First-principles data

Formula & Symmetry & Case & Theory & Remark & Result \\
\hline
CH adsorbed on Co/Si-terminated CoSi(100) precovered with 12.8 Si per nm² & - & 1.17 nm² cell & r²SCAN+rVV10//rev-vdW-DF2 & the same calculation in rev-vdW-DF2 missed its lab check on clean surfaces; the slab's lower magnetic state isn't used & formation energy relative to CH4(g) and H2(g) 1.68 eV; adsorption energy difference from the bare surface (positive if weaker) 0.44 eV \\
protonolysis reaction SiHCl3(g) + (CH3)3CNH2(g) → SiCl3NHC(CH3)3(g) + H2(g) & - & - & ωB97X-D3(BJ) & - & internuclear separation of the reacting Si–H bond in the first reactant 1.47 Å; Mayer's bond order for the reacting silicon-hydrogen bond in the first-listed reactant 0.94; Si partial charge in the first reactant (Hirshfeld scheme) 0.35 e; reacting H-N bond distance in reactant 2 1.02 Å; Mayer bond order of the second reactant's reacting hydrogen–nitrogen bond 0.99 \\
two-atom system of uncharged Si and Se in free space & - & lowest electronic state found, relative to the separated-atom limit & scalar-relativistic ωB97M-V & not checked against measurements & interaction energy at a separation of 0.5 Å 968.5 eV; interaction energy at a separation of 0.6 Å 551.0 eV; interaction energy at a separation of 0.7 Å 317.2 eV; interaction energy at a separation of 0.8 Å 193.1 eV; interaction energy at a separation of 0.9 Å 123.6 eV; interaction energy at a separation of 1 Å 81.35 eV \\
wz-AlN with a cation-site Gd concentration of 8.33% & - & (0001) film, in-plane biaxial strain -2%, a single quasi-random Al44Gd4N48 configuration, best (lowest) unconstrained path found for reversing P in 48 f.u. & r²SCAN+rVV10 & 4f levels left out & volume per cation site at the transition state 21.66 Å³; transition-state c/a ratio 1.671; calculated band gap (at the transition state) 3.75 eV \\
β-Si3N4 & P63/m & Er on Si's site & DD-RSH-CAM & this method missed its lab check; 4f levels left out & trap level E_t − E_v (0/1-) 1.25 eV; trap depth E_c − E_t (0/1-) 5.63 eV \\
amorphous SiO2 with 4.1 OH per nm² & - & band of the O-H stretch of hydrogen-bonded OH bonded to Si (the 3rd highest in wavenumber of 3 such; one mode per cell) at the reacting site before the step O-H* + SiMe3Cl → O-SiMe3* + HCl, 1.5 nm² cell & DFT (PBEsol) & one small patch, and a learned potential made the glass & mean bond length ⟨r⟩ of the stretching bonds 0.993 Å \\
reaction Si(CH3)3(N(C(CH3)(NCH3))(CH3))* → Si(CH3)2(N(C(CH3)(NCH3))(CH3))* + CH3* on Ir(111) & - & - & harmonic transition-state theory on RPBE//rev-vdW-DF2 & - & base-10 logarithm of the per-site reverse rate constant in s⁻¹ at 300 °C and unit coverages -8.5; log10 of the reaction probability per gas-surface collision at 300 °C -25.0 \\
the gas-phase dissociation SeO3 → SeO2 + O & - & - & PBE0-D3(BJ)//ωB97X-D3(BJ) & not checked against measurements & 0 K bond dissociation energy 2.05 eV \\
Sn at the bcc Mo Σ3(110) twist grain boundary & - & solute concentration at the boundary of 1 atom/0.84 nm² & r2SCAN meta-GGA & this method missed its lab check & solute binding energy at the most stable site relative to a substitutional site in bulk Mo, negative if bound -0.14 eV \\
free-standing Hf0.5Zr0.5O2 slab (parent phase: monoclinic P21/c, orientation: (010), cation layers: 6) & - & Hf/Zr alternating plane by plane, coverage of 2 added O (as peroxide) per 27 Å² on each face & r²SCAN+rVV10 & not checked against measurements & magnitude of the in-plane relative cation–anion displacement in the middle of the slab 0.052 Å; absolute value of the out-of-plane polar displacement u_OOP (cations relative to anions, slab centre) 0.006 Å \\
single K adatom on suspended graphene containing a triple vacancy & - & - & r²SCAN+rVV10 & this method missed its lab check & binding energy at the global-minimum site with respect to the free atom, positive if bound 2.81 eV; energy of the transition state for crossing the sheet, with the free atom as zero 1.61 eV; E_f at the lowest-energy site (μ_K = bulk K) -1.89 eV; energy of the penetration transition state referenced to bulk K 2.53 eV; energy at the most stable site relative to an adatom on the pristine sheet -1.35 eV; transition-state energy for passing through the sheet, relative to an adatom on the pristine sheet 3.07 eV \\
hydrogen-passivated Ge(100)-2×1 surface with one hydrogen atom on each dimer atom & - & etch step (*Ge)2(*GeH)GeH + H2(g) → (*Ge)(*GeH)GeH2 + *GeH (H2 breaking the Ge-Ge back bond), A_cell = 1.28 nm² & transition-state theory on r²SCAN+rVV10 & this method missed its lab check on barriers & log10 of the elementary-step rate per free surface site in s⁻¹ from the gas at p = 1 Torr and T = 25 °C -37.7; log10 of the elementary-step rate per free surface site in s⁻¹ from the gas at p = 1 Torr and T = 250 °C -19.2; log10 of the elementary-step rate per free surface site in s⁻¹ from the gas at p = 1 Torr and T = 600 °C -9.3 \\
gas-phase reaction WF6 + Si(NH2)4 → W(NH2)F5 + SiF(NH2)3 & - & second reactant: a molecular model of an amino group; surface modeled: silicon nitride & transition-state theory with Eckart tunneling on ωB97M-V//ωB97X-D3(BJ) & not checked against measurements; part of the path wasn't followed, so the barrier may be higher & base-10 logarithm of the high-pressure-limit probability of reaction per collision at 100 °C -10.4; base-10 logarithm of the high-pressure-limit probability of reaction per collision at 200 °C -9.5; base-10 logarithm of the high-pressure-limit probability of reaction per collision at 300 °C -8.9; base-10 logarithm of the high-pressure-limit probability of reaction per collision at 400 °C -8.5 \\
OH-terminated wz-CoO(0001), 5.7 bridge-bonded OH per nm², a model for cobalt's native oxide & - & reaction Ru(EtCp)2 → C14H17Ru* + H* (by C-H scission; Ru(EtCp)2 = bis(ethylcyclopentadienyl)ruthenium) at a full inhibitor layer of acetic acid (bound by AcOH + OH* → C2H3O2* + H2O; 5.7 per nm²), in-plane cell area 1.40 nm² & r²SCAN+rVV10 & not checked against measurements; a higher saddle may lie on the way & ΔE‡ relative to the separated reactants 1.93 eV; activation barrier relative to the adsorbed state 2.58 eV; transition-state energy difference between the inhibited and uninhibited surfaces (inhibited − uninhibited, each at its best site) 1.83 eV \\
two-atom system of uncharged Cl and Co in free space & - & lowest state found, positive when the dipole vector (− to +) points toward Co & scalar-relativistic r²SCAN & - & dipole moment with the atoms 0.5 Å apart -0.78 D; dipole moment with the atoms 0.6 Å apart 3.71 D; dipole moment with the atoms 0.7 Å apart 4.73 D; dipole moment with the atoms 0.8 Å apart 3.63 D; dipole moment with the atoms 0.9 Å apart 2.81 D; dipole moment with the atoms 1 Å apart 1.30 D \\
oxygen vacancy near the Al2O3/GaN(0001) interface & - & amorphous Al2O3 on GaN(000-1) (N face), interface no. 2, 4.7 Å from the interface into the Al2O3, site with 3 Al nearest neighbours & HSE06 hybrid DFT & one site in one model; this method missed its lab check & (+1/0) charge transition level above the VBM of GaN 2.92 eV; (+1/0) charge transition level below the CBM of GaN 0.29 eV; E_t − E_v (+1/0), a-Al2O3 3.86 eV; trap depth below the conduction band of amorphous Al2O3, +1/0 transition 1.57 eV \\